When In₂Al₃As₄Bi [#119] is calculated with r2SCAN, the volume per atom is 26.7 Å^3/atom.
When intermetallic Ni₃Co [#194] is calculated with PBEsol, the volume per atom is 10.4 Å^3/atom.
When InAl₂Sb₃ (indium aluminum antimonide) [#44] is calculated with PET-OMat-S (machine-learned potential), the volume per atom is 32.2 Å^3/atom.
We ran r2SCAN on BeHg₆Te₇ (beryllium mercury telluride) [#146] and found that its volume per atom is 33.3 Å^3/atom.